Formula  Symmetry  Case  Method  Remark  DOS within ~0.4 eV of E_F [states/eV per atom]
LiZn3  P63/mmc  neutral Li vacancy, 24-atom cell  GGA-PBEsol  doubtful  0.233
rhombohedral CSi₃  No. 166  N_{C}, substitution level 1/8  GGA-PBE  doubtful  0.211